With DFT-HSE06, we obtain for O vacancy with added F near the amorphous SiO2/amorphous InGaZnO4 interface (d_int = 0.1 Å (in a-SiO2, from interface #2)) (remark: one site in one model; this method missed its lab check) an isotropic In-115 hyperfine coupling constant of the atom with the largest spin density, charge state 0 of 5763.3 MHz.